Computed values

| compound | space group | system | method | remark | result | observed |
|---|---|---|---|---|---|---|
| ordered Ga$_{0.5}$Al$_{0.5}$P(11-20) slab | R3m | t$_{film}$ = 5.8 Å | DFT-PBE | - | electron affinity 5.02 eV | - |
| α-lithium metaborate | - | neutral O vacancy (V$_{\mathrm{O}}$) (3-fold site), relative to the pure elements, supercell of 32 atoms | MACE-MPA-0+D3(BJ) (machine-learned potential) | - | defect formation energy 6.53 eV | - |
| PbSi$_7$ | R3m | - | PET-OMAD-S (machine-learned potential) | - | energy of formation 0.18 eV/atom | - |
| Lu$_2$TaNbO$_8$ | P2 | O-site N (N$_{\mathrm{O}}$) (site 1 of 4), on 1 of 16 sublattice sites | DFT (r2SCAN) | - | substitution energy 5.32 eV | - |
| TaAl12 | - | (001) film, about 8 Å thick, with Ag for the outermost Al | PW91 | doubtful | density of states within about 0.2 eV of the Fermi level 0.547 states/eV per atom | - |
| HgIn | R-3m | In-site Si (Si$_{\mathrm{In}}$), +2.4% equibiaxial strain parallel to (0001), Si doping level 12.5% | DFT (r2SCAN) | - | density of states within about 0.4 eV of the Fermi level 0.402 states/eV per atom | - |
| ordered In$_{0.5}$Ga$_{0.5}$P | P3m1 | neutral antisite P on the Ga sublattice (P$_{\mathrm{Ga}}$), 36-atom host supercell | DFT-PBE | - | mean outward shift of the defect site's first shell of neighbours 0.005 Å; largest shift of a host atom 0.170 Å | - |
| HfZrGe$_2$O$_8$ | I-4m2 | Ge-site Al (Al$_{\mathrm{Ge}}$) (site 1 of 2), on 1 of 6 sublattice sites | DFT-PBEsol | doubtful | net spin moment of the cell 0.934 μB | - |
| alpha-cobalt metal(0001) slab | - | t$_{film}$ = 10.1 Å | DFT-PBEsol | doubtful: it includes the strain energy of another functional's geometry | surface energy 2.54 J/m2 | Co (β (HCP), P63/mmc): mean surface energy 2.1 J/m² |
| CdAs$_2$O$_6$ (cadmium metaarsenate) | P-31m | (11-20)-oriented surface, t$_{film}$ = 9.8 Å | AM05 | doubtful: it includes the strain energy of another functional's geometry | surface energy 1.06 J/m2 | - |
| TaC (tantalum(IV) carbide) | - | thin (001)-oriented layer, approximately 9 Å thick | PW91 | - | density of states within about 0.2 eV of the Fermi level 0.314 states/eV per atom | - |
| InGaAlAs$_3$ | Imm2 | - | DFT-PBE | - | lattice constant a 4.155 Å; lattice constant b 4.161 Å; lattice constant c 17.67 Å; density 4.742 g/cm³; mean distance to the nearest neighbour 2.522 Å; shortest distance between two atoms 2.491 Å | - |
| BaCoFeAs$_2$ | I-4m2 | - | DFT-PBEsol | - | density of states within about 0.2 eV of the Fermi level 0.555 states/eV per atom | - |
| diamond cubic elemental silicon(111) slab | Fd-3m | H-terminated 6.3 Å slab | hybrid DFT (HSE06) | - | ionization energy 5.35 eV | - |
| In$_5$AlN$_6$ | P3m1 | neutral N vacancy (V$_{\mathrm{N}}$) (site 4 of 6), 36-atom host supercell | DFT-PBE | - | largest shift of a host atom 0.192 Å | - |
| InAl$_2$Sb$_3$(11-20) slab | P3m1 | t$_{film}$ = 9.0 Å | PET-MAD-S 1.6+D3(BJ) (machine-learned potential) | - | surface energy 0.68 J/m2 | - |